orthorhombic (Pca2_1) Hf₀.₅Zr₀.₅O₂(001) ferroelectric capacitor with W(110) electrodes at zero bias, 8 cation planes thick, ordered alloy, bcc W strained to fit the film, abrupt single-domain model, polarization counted from cubic fluorite, with 1/2 O added for each outermost cation at its top interface, polarized away from the top interface, planes counted from the interface that the polarization points away from by r2SCAN+rVV10 (remark: not checked against measurements) => cation ⟨q_Bader⟩ in cation layer 1 2.59 e, cation ⟨q_Bader⟩ in cation layer 2 2.67 e, cation ⟨q_Bader⟩ in cation layer 3 2.67 e, cation ⟨q_Bader⟩ in cation layer 4 2.67 e, cation ⟨q_Bader⟩ in cation layer 5 2.67 e, cation ⟨q_Bader⟩ in cation layer 6 2.67 e
orthorhombic (Pca2_1) Hf₀.₅Zr₀.₅O₂(111) ferroelectric capacitor with Ru(0001) electrodes at zero bias, 6 cation planes thick, ordered alloy, hcp Ru strained to fit the film, abrupt single-domain model, polarization counted from cubic fluorite, with 1 O added for each outermost cation at its top interface, polarized toward the top interface, planes counted from the interface that the polarization points away from by r2SCAN+rVV10 (remark: not checked against measurements) => cation ⟨q_Bader⟩ in cation layer 1 2.58 e, cation ⟨q_Bader⟩ in cation layer 2 2.67 e, cation ⟨q_Bader⟩ in cation layer 3 2.67 e, cation ⟨q_Bader⟩ in cation layer 4 2.67 e, cation ⟨q_Bader⟩ in cation layer 5 2.67 e, cation ⟨q_Bader⟩ in cation layer 6 2.66 e
shorted thin-film capacitor of wurtzite-structured ZnO(0001) with Ta-terminated TaN(111) as top and bottom electrodes, 8 cation planes thick, rock-salt TaN strained to fit the film, single domain, planes counted from the interface that the polarization points away from by r2SCAN+rVV10 (remark: not checked against measurements; an interface reacted) => cation ⟨q_Bader⟩ in cation layer 1 0.44 e, cation ⟨q_Bader⟩ in cation layer 2 1.26 e, cation ⟨q_Bader⟩ in cation layer 3 1.27 e, cation ⟨q_Bader⟩ in cation layer 4 1.27 e, cation ⟨q_Bader⟩ in cation layer 5 1.27 e, cation ⟨q_Bader⟩ in cation layer 6 1.27 e
a shorted capacitor of tetragonal (P4mm) PbTiO3 (001) between Cu(001) electrodes, 17 cation planes thick, ending in PbO, fcc Cu strained to fit the film, abrupt single-domain model, planes counted from the interface that the polarization points away from by r2SCAN+rVV10 (remark: not checked against measurements; the electrode is strained by up to 8.7%) => cation ⟨q_Bader⟩ in cation layer 1 1.36 e, cation ⟨q_Bader⟩ in cation layer 2 2.31 e, cation ⟨q_Bader⟩ in cation layer 3 1.43 e, cation ⟨q_Bader⟩ in cation layer 4 2.31 e, cation ⟨q_Bader⟩ in cation layer 5 1.43 e, cation ⟨q_Bader⟩ in cation layer 6 2.31 e
a shorted capacitor of tetragonal (P4mm) PbTiO3 (001) between RuO2-ended SrRuO3(001) electrodes, 13 cation planes thick, ending in PbO, cubic perovskite SrRuO3 strained to fit the film, abrupt single-domain model, planes counted from the interface that the polarization points away from by r2SCAN+rVV10 (remark: not checked against measurements) => cation ⟨q_Bader⟩ in cation layer 1 1.45 e, cation ⟨q_Bader⟩ in cation layer 2 2.31 e, cation ⟨q_Bader⟩ in cation layer 3 1.44 e, cation ⟨q_Bader⟩ in cation layer 4 2.31 e, cation ⟨q_Bader⟩ in cation layer 5 1.44 e, cation ⟨q_Bader⟩ in cation layer 6 2.31 e
a shorted capacitor of tetragonal (P4mm) PbTiO3 (001) between SrO-ended SrNbO3(001) electrodes, 17 cation planes thick, ending in TiO2, cubic perovskite SrNbO3 strained to fit the film, abrupt single-domain model, planes counted from the interface that the polarization points away from by r2SCAN+rVV10 (remark: not checked against measurements) => cation ⟨q_Bader⟩ in cation layer 1 2.28 e, cation ⟨q_Bader⟩ in cation layer 2 1.43 e, cation ⟨q_Bader⟩ in cation layer 3 2.29 e, cation ⟨q_Bader⟩ in cation layer 4 1.43 e, cation ⟨q_Bader⟩ in cation layer 5 2.29 e, cation ⟨q_Bader⟩ in cation layer 6 1.43 e
orthorhombic (Pca2_1) Hf₀.₅Zr₀.₅O₂(001) ferroelectric capacitor with Mo(110) electrodes at zero bias, 8 cation planes thick, ordered alloy, bcc Mo strained to fit the film, abrupt single-domain model, polarization counted from cubic fluorite, with 1 O removed for each outermost cation at its top interface, polarized toward the top interface, planes counted from the interface that the polarization points away from by r2SCAN+rVV10 (remark: not checked against measurements) => cation ⟨q_Bader⟩ in cation layer 1 2.42 e, cation ⟨q_Bader⟩ in cation layer 2 2.67 e, cation ⟨q_Bader⟩ in cation layer 3 2.67 e, cation ⟨q_Bader⟩ in cation layer 4 2.67 e, cation ⟨q_Bader⟩ in cation layer 5 2.67 e, cation ⟨q_Bader⟩ in cation layer 6 2.67 e
a shorted capacitor of tetragonal (P4mm) BaTiO3 (001) between TiN(001) electrodes, 16 cation planes thick, ending in TiO2 below and BaO above, rock-salt TiN strained to fit the film, abrupt single-domain model, polarized toward the top interface, planes counted from the interface that the polarization points away from by r2SCAN+rVV10 (remark: not checked against measurements; the electrode is strained by up to 6.1%) => cation ⟨q_Bader⟩ in cation layer 1 2.18 e, cation ⟨q_Bader⟩ in cation layer 2 1.57 e, cation ⟨q_Bader⟩ in cation layer 3 2.29 e, cation ⟨q_Bader⟩ in cation layer 4 1.56 e, cation ⟨q_Bader⟩ in cation layer 5 2.29 e, cation ⟨q_Bader⟩ in cation layer 6 1.56 e
shorted thin-film capacitor of wurtzite-structured ZnO(0001) with O-terminated RuO₂(101) as top and bottom electrodes, 8 cation planes thick, rutile RuO2 strained to fit the film, abrupt single-domain model, planes counted from the interface that the polarization points away from by r2SCAN+rVV10 (remark: not checked against measurements) => cation ⟨q_Bader⟩ in cation layer 1 1.29 e, cation ⟨q_Bader⟩ in cation layer 2 1.27 e, cation ⟨q_Bader⟩ in cation layer 3 1.27 e, cation ⟨q_Bader⟩ in cation layer 4 1.27 e, cation ⟨q_Bader⟩ in cation layer 5 1.27 e, cation ⟨q_Bader⟩ in cation layer 6 1.27 e
short-circuited Hf(0001)/wurtzite Al₀.₇₅Sc₀.₂₅N(0001)/Hf(0001) capacitor, 8 cation planes thick, ordered alloy with zigzag chains of the rarer cation, hcp Hf strained to fit the film, single domain, planes counted from the interface that the polarization points away from by r2SCAN+rVV10 (remark: not checked against measurements; an interface reacted) => cation ⟨q_Bader⟩ in cation layer 1 1.15 e, cation ⟨q_Bader⟩ in cation layer 2 2.24 e, cation ⟨q_Bader⟩ in cation layer 3 2.26 e, cation ⟨q_Bader⟩ in cation layer 4 2.26 e, cation ⟨q_Bader⟩ in cation layer 5 2.26 e, cation ⟨q_Bader⟩ in cation layer 6 2.26 e
metal–ferroelectric–metal stack (P4mm PbTiO₃ (001) film, TiN (001) electrodes, short-circuited), 16 cation planes thick, ending in TiO2 below and PbO above, rock-salt TiN strained to fit the film, abrupt single-domain model, polarized away from the top interface, planes counted from the interface that the polarization points away from by r2SCAN+rVV10 (remark: not checked against measurements; the electrode is strained by up to 8.1%) => cation ⟨q_Bader⟩ in cation layer 1 1.32 e, cation ⟨q_Bader⟩ in cation layer 2 2.25 e, cation ⟨q_Bader⟩ in cation layer 3 1.42 e, cation ⟨q_Bader⟩ in cation layer 4 2.27 e, cation ⟨q_Bader⟩ in cation layer 5 1.42 e, cation ⟨q_Bader⟩ in cation layer 6 2.28 e
a shorted capacitor of polar (Pca21) Hf0.5Zr0.5O2 (001) between Ir(001) electrodes, 8 cation planes thick, ordered alloy, fcc Ir strained to fit the film, abrupt single-domain model, polarization counted from cubic fluorite, planes counted from the interface that the polarization points away from by r2SCAN+rVV10 (remark: not checked against measurements; the electrode is strained by up to 7.4%; an electrode reconstructed) => cation ⟨q_Bader⟩ in cation layer 1 2.59 e, cation ⟨q_Bader⟩ in cation layer 2 2.67 e, cation ⟨q_Bader⟩ in cation layer 3 2.67 e, cation ⟨q_Bader⟩ in cation layer 4 2.67 e, cation ⟨q_Bader⟩ in cation layer 5 2.67 e, cation ⟨q_Bader⟩ in cation layer 6 2.67 e
a shorted capacitor of wurtzite Al0.67Sc0.33N (0001) between NbO2-ended SrNbO3(001) electrodes, 8 cation planes thick, ordered alloy with zigzag chains of the rarer cation, cubic perovskite SrNbO3 strained to fit the film, abrupt single-domain model, polarity named as it started, planes counted from the interface that the polarization points away from by r2SCAN+rVV10 (remark: not checked against measurements; the film didn't stay uniform, so its phase and any polarization are only the starting ones) => cation ⟨q_Bader⟩ in cation layer 1 2.22 e, cation ⟨q_Bader⟩ in cation layer 2 2.23 e, cation ⟨q_Bader⟩ in cation layer 3 2.22 e, cation ⟨q_Bader⟩ in cation layer 4 2.23 e, cation ⟨q_Bader⟩ in cation layer 5 2.23 e, cation ⟨q_Bader⟩ in cation layer 6 2.22 e
shorted MIM capacitor with a wurtzite AlN(0001) dielectric and Rh(001) electrodes, t_FE = 8 cation layers, Rh (fcc) strained to the FE, abrupt interfaces, single domain, P pointing toward higher layer numbers by r2SCAN+rVV10 (remark: not checked against measurements) => cation ⟨q_Bader⟩ in cation layer 1 2.39 e, cation ⟨q_Bader⟩ in cation layer 2 2.40 e, cation ⟨q_Bader⟩ in cation layer 3 2.40 e, cation ⟨q_Bader⟩ in cation layer 4 2.40 e, cation ⟨q_Bader⟩ in cation layer 5 2.40 e, cation ⟨q_Bader⟩ in cation layer 6 2.40 e
shorted MIM capacitor with a wurtzite AlN(0001) dielectric and Ni(110) electrodes, t_FE = 8 cation layers, Ni (fcc) strained to the FE, abrupt interfaces, single domain, P pointing toward higher layer numbers by r2SCAN+rVV10 (remark: not checked against measurements) => cation ⟨q_Bader⟩ in cation layer 1 2.39 e, cation ⟨q_Bader⟩ in cation layer 2 2.40 e, cation ⟨q_Bader⟩ in cation layer 3 2.40 e, cation ⟨q_Bader⟩ in cation layer 4 2.40 e, cation ⟨q_Bader⟩ in cation layer 5 2.40 e, cation ⟨q_Bader⟩ in cation layer 6 2.40 e
capacitor stack at 0 V (film: wurtzite GaN (0001), both electrodes: N-terminated MoN (0001)), 8 cation layers thick, NiAs-type MoN strained to match the film, single domain with abrupt interfaces, layers numbered along the polarization direction by r2SCAN+rVV10 (remark: not checked against measurements; an electrode reconstructed) => cation ⟨q_Bader⟩ in cation layer 1 1.61 e, cation ⟨q_Bader⟩ in cation layer 2 1.60 e, cation ⟨q_Bader⟩ in cation layer 3 1.62 e, cation ⟨q_Bader⟩ in cation layer 4 1.62 e, cation ⟨q_Bader⟩ in cation layer 5 1.62 e, cation ⟨q_Bader⟩ in cation layer 6 1.62 e